Computed values

Crystal; Theory; Segregation energy at the deepest site [eV]; Volume added per dissolved atom [Å³]
C in the Ru matrix (T = 400 K); r2SCAN; -1.923; 8.005
In in the Pt matrix (T = 850 K); r2SCAN; -0.440; 3.463